- amorphous In-Ga-Zn oxide (In:Ga:Zn = 1:1:2), O atom (bonded to 1 In, 1 Ga and 2 Zn; 3.31 Å from the defect) at interstitial H (charge -1; as H on metal; nearest metals In at 1.8 Å, In at 1.9 Å, Zn at 2.2 Å, Zn at 2.9 Å and Zn at 3.2 Å): r2SCAN meta-GGA (remark: such values missed their lab check; a learned potential made the glass; usually not the lowest form at this charge; includes a lasting rearrangement of the glass; the sign means little, as η is near 1) quadrupole coupling C_Q of ¹⁷O -2.91 MHz, field-gradient asymmetry η 0.93
- a-InGaZnO4 (cooling rate 3 K/ps), O atom (bonded to 1 Ga and 3 Zn; 3.31 Å from the defect) at an O vacancy holding one H (charge -1; as H on metal; the missing O was bonded to 2 Ga and 1 Zn; nearest metals Zn at 1.4 Å, Ga at 1.4 Å, Ga at 2.0 Å, Zn at 3.4 Å and Zn at 3.7 Å): HSE06 on r2SCAN geometries (remark: such values missed their lab check; a learned potential made the glass; it may ionize in a larger cell; metals trap two of the electrons, and in HSE06 such forms are almost never as stable as charge +1) quadrupole coupling C_Q of ¹⁷O -2.86 MHz
- amorphous In-Zn oxide (In:Zn = 1:3), O atom (bonded to 4 Zn; 2.58 Å from the defect) at an O vacancy holding one H (charge +1; as H on metal; the missing O was bonded to 1 In and 3 Zn; nearest metals Zn at 1.9 Å, In at 2.1 Å, Zn at 2.3 Å, Zn at 2.8 Å and Zn at 3.2 Å): r2SCAN meta-GGA (remark: such values missed their lab check; a learned potential made the glass) quadrupole coupling C_Q of ¹⁷O -1.95 MHz, field-gradient asymmetry η 0.55
- a-InGaZnO (In:Ga:Zn = 1:3:6), O atom (bonded to 1 Ga and 3 Zn; 3.79 Å from the defect) at interstitial H (charge -1; as a hydroxyl; nearest metals Zn at 2.4 Å, Zn at 2.4 Å, In at 2.6 Å, Zn at 2.7 Å and Zn at 2.7 Å): r2SCAN meta-GGA (remark: such values missed their lab check; a learned potential made the glass; metals trap two of the electrons, and in HSE06 such forms are almost never as stable as charge +1; the sign means little, as η is near 1) quadrupole coupling C_Q of ¹⁷O 2.09 MHz, field-gradient asymmetry η 0.93
- amorphous In-Ga-Zn oxide (In:Ga:Zn = 5:1:3), O atom (bonded to 1 In, 1 Ga and 1 Zn; to 2 In, 1 Ga and 1 Zn without the defect; 1.54 Å from the defect) at interstitial H (charge -1; as a hydroxyl; nearest metals Ga at 2.4 Å, Ga at 2.6 Å, Zn at 2.6 Å, In at 2.7 Å and In at 2.8 Å): HSE06 on r2SCAN geometries (remark: such values missed their lab check; a learned potential made the glass; it may ionize in a larger cell; metals trap two of the electrons, and in HSE06 such forms are almost never as stable as charge +1; includes a lasting rearrangement of the glass) quadrupole coupling C_Q of ¹⁷O -3.07 MHz
- amorphous In-Ga-Zn oxide (In:Ga:Zn = 4:1:1), O atom (bonded to 4 In; 3.77 Å from the defect) at an O vacancy (charge +2; the missing O was bonded to 4 In; nearest metals In at 2.3 Å, In at 2.3 Å, In at 2.5 Å, In at 2.6 Å and Ga at 3.7 Å): r2SCAN meta-GGA (remark: such values missed their lab check; a learned potential made the glass) quadrupole coupling C_Q of ¹⁷O -0.87 MHz, field-gradient asymmetry η 0.42
- a-InGaZnO (In:Ga:Zn = 3:1:2), O atom (bonded to 2 In and 2 Zn; 3.76 Å from the defect) at an O vacancy (charge 0; the missing O was bonded to 3 In; nearest metals In at 1.3 Å, In at 1.9 Å, In at 2.6 Å, In at 3.6 Å and Zn at 3.8 Å): LAK on r2SCAN geometries (remark: such values missed their lab check; a learned potential made the glass) quadrupole coupling C_Q of ¹⁷O 2.04 MHz
- In-Ga-O in the amorphous phase (In:Ga at. ratio 1:2), O atom (bonded to 4 Ga; 3.38 Å from the defect) at interstitial H (charge -1; as H on metal; nearest metals Ga at 1.5 Å, Ga at 2.2 Å, Ga at 2.8 Å, Ga at 3.1 Å and Ga at 3.7 Å): LAK on r2SCAN geometries (remark: such values missed their lab check; a learned potential made the glass; usually not the lowest form at this charge; includes a lasting rearrangement of the glass) quadrupole coupling C_Q of ¹⁷O 2.72 MHz
- a-InGaZnO (In:Ga:Zn = 2:1:1), O atom (bonded to 1 In, 1 Ga and 1 Zn at 1.82 to 2.08 Å) (the lower in coupling of 2 such), quenched structure 2, no defects: r2SCAN meta-GGA (remark: such values missed their lab check; a learned potential made the glass; the sign means little, as η is near 1) quadrupole coupling C_Q of ¹⁷O -5.11 MHz, field-gradient asymmetry η 0.97
- a-InGaZnO (In:Ga:Zn = 5:1:6), O atom (bonded to 2 In and 2 Zn at 1.94 to 2.20 Å), quenched structure 2, no defects: HSE06 on r2SCAN geometries (remark: such values missed their lab check; a learned potential made the glass) quadrupole coupling C_Q of ¹⁷O -1.38 MHz
- amorphous In-Ga oxide (In:Ga = 2:1), O atom (bonded to 2 In and 1 Ga at 1.85 to 2.15 Å) (the lower in coupling of 2 such), defect-free, quenched sample 2: LAK on r2SCAN geometries (remark: such values missed their lab check; a learned potential made the glass) quadrupole coupling C_Q of ¹⁷O 4.10 MHz
- In-Ga-O in the amorphous phase (In:Ga at. ratio 3:1), O atom (bonded to 3 In and 1 Ga at 1.91 to 2.58 Å), quenched structure 2, no defects: r2SCAN meta-GGA (remark: such values missed their lab check; a learned potential made the glass) quadrupole coupling C_Q of ¹⁷O -2.37 MHz, field-gradient asymmetry η 0.72
- In-Ga-O in the amorphous phase (In:Ga at. ratio 1:1), O atom (bonded to 2 In and 2 Ga; to 1 In and 2 Ga without the defect; 3.56 Å from the defect) at an O vacancy (charge +2; the missing O was bonded to 3 In and 1 Ga; nearest metals In at 2.2 Å, Ga at 2.3 Å, In at 2.5 Å, In at 2.6 Å and Ga at 3.8 Å): r2SCAN meta-GGA (remark: such values missed their lab check; a learned potential made the glass) quadrupole coupling C_Q of ¹⁷O 2.40 MHz, field-gradient asymmetry η 0.79
- amorphous Ga-Zn oxide (Ga:Zn = 1:1), O atom (bonded to 2 Ga and 1 Zn; 2.84 Å from the defect) at an O vacancy (charge +2; the missing O was bonded to 2 Ga and 1 Zn; nearest metals Zn at 2.7 Å, Ga at 2.7 Å, Ga at 3.1 Å, Zn at 3.7 Å and Ga at 3.8 Å): LAK on r2SCAN geometries (remark: such values missed their lab check; a learned potential made the glass) quadrupole coupling C_Q of ¹⁷O 4.71 MHz
- amorphous In-Ga-Zn oxide (In:Ga:Zn = 1:2:1), O atom (bonded to 3 Ga; 3.01 Å from the defect) at interstitial H (charge -1; as H on metal; nearest metals In at 1.8 Å, In at 2.6 Å, In at 3.2 Å, In at 3.4 Å and Ga at 3.4 Å): HSE06 on r2SCAN geometries (remark: such values missed their lab check; a learned potential made the glass; usually not the lowest form at this charge) quadrupole coupling C_Q of ¹⁷O 6.20 MHz
- In-Zn-O in the amorphous phase (In:Zn at. ratio 1:1), O atom (bonded to 2 In and 2 Zn; 3.21 Å from the defect) at an O vacancy holding one H (charge -1; as H on metal; the missing O was bonded to 3 In and 1 Zn; nearest metals In at 1.7 Å, In at 2.3 Å, In at 2.5 Å, In at 2.5 Å and Zn at 3.5 Å): LAK on r2SCAN geometries (remark: such values missed their lab check; a learned potential made the glass; it may ionize in a larger cell; metals trap two of the electrons, and in HSE06 such forms are almost never as stable as charge +1; the sign means little, as η is near 1) quadrupole coupling C_Q of ¹⁷O -1.21 MHz
- a-InGaZnO (In:Ga:Zn = 2:2:1), O atom (bonded to 1 In, 1 Ga and 1 Zn at 1.84 to 2.17 Å), quenched structure 3, no defects: HSE06 on r2SCAN geometries (remark: such values missed their lab check; a learned potential made the glass; the sign means little, as η is near 1) quadrupole coupling C_Q of ¹⁷O 3.79 MHz
- a-InGaZnO (In:Ga:Zn = 1:3:2), O atom (bonded to 2 In and 2 Zn at 1.93 to 2.28 Å), quenched structure 1, no defects: HSE06 on r2SCAN geometries (remark: such values missed their lab check; a learned potential made the glass) quadrupole coupling C_Q of ¹⁷O 2.89 MHz
- Ga-Zn-O in the amorphous phase (Ga:Zn at. ratio 5:1), O atom (bonded to 3 Ga and 1 Zn at 1.85 to 2.10 Å), quenched structure 2, no defects: r2SCAN with semicore states (remark: such values missed their lab check; a learned potential made the glass) quadrupole coupling C_Q of ¹⁷O 3.68 MHz
- In2O3 in the amorphous phase, O atom (bonded to 3 In; 3.67 Å from the defect) at interstitial H (charge +1; as a hydroxyl; nearest metals In at 2.6 Å, In at 2.6 Å, In at 2.9 Å, In at 3.0 Å and In at 3.2 Å): HSE06 on r2SCAN geometries (remark: such values missed their lab check; a learned potential made the glass; the sign means little, as η is near 1) quadrupole coupling C_Q of ¹⁷O -4.26 MHz
- a-InGaZnO (In:Ga:Zn = 1:1:4), O atom (bonded to 2 In, 1 Ga and 1 Zn; 2.72 Å from the defect) at an O vacancy (charge +2; the missing O was bonded to 1 In, 1 Ga and 1 Zn; nearest metals In at 2.3 Å, Zn at 2.5 Å, Ga at 2.7 Å, In at 3.4 Å and In at 3.5 Å): HSE06 on r2SCAN geometries (remark: such values missed their lab check; a learned potential made the glass) quadrupole coupling C_Q of ¹⁷O 3.00 MHz
- a-InGaZnO (In:Ga:Zn = 3:2:1), O atom (neighbours Ga at 1.95 Å (which has 4 O), Ga at 1.98 Å (4 O), Zn at 2.00 Å (4 O), In at 2.06 Å (4 O); 2.88 Å from the defect) at an O vacancy holding one H (charge +1; as H on metal; the missing O was bonded to 2 In, 1 Ga and 1 Zn; nearest metals Ga at 1.9 Å, Zn at 2.5 Å, In at 2.7 Å, In at 3.1 Å and In at 3.6 Å): LAK on r2SCAN geometries (remark: such values missed their lab check; a learned potential made the glass) quadrupole coupling C_Q of ¹⁷O 0.92 MHz, field-gradient asymmetry η 0.17
- a-InGaZnO (In:Ga:Zn = 2:1:2), O atom (bonded to 2 In and 2 Zn at 1.95 to 2.31 Å), quenched structure 4, no defects: r2SCAN meta-GGA (remark: such values missed their lab check; a learned potential made the glass) quadrupole coupling C_Q of ¹⁷O 3.41 MHz, field-gradient asymmetry η 0.43
- a-InGaZnO (In:Ga:Zn = 4:2:3), O atom (bonded to 1 In and 3 Zn; 2.56 Å from the defect) at an O vacancy holding two H (charge 0; as two H on metals; the missing O was bonded to 3 In; nearest metals In at 1.9 Å, In at 2.2 Å, In at 2.3 Å, Zn at 2.9 Å and Zn at 3.2 Å): r2SCAN meta-GGA (remark: such values missed their lab check; a learned potential made the glass) quadrupole coupling C_Q of ¹⁷O -2.32 MHz, field-gradient asymmetry η 0.17
- a-InGaZnO (In:Ga:Zn = 3:1:1), O atom (bonded to 3 In; 2.72 Å from the defect) at interstitial H (charge -1; as H on metal; nearest metals In at 2.0 Å, In at 2.0 Å, In at 2.8 Å, In at 2.9 Å and In at 3.0 Å): r2SCAN meta-GGA (remark: such values missed their lab check; a learned potential made the glass; usually not the lowest form at this charge; includes a lasting rearrangement of the glass) quadrupole coupling C_Q of ¹⁷O 5.69 MHz, field-gradient asymmetry η 0.66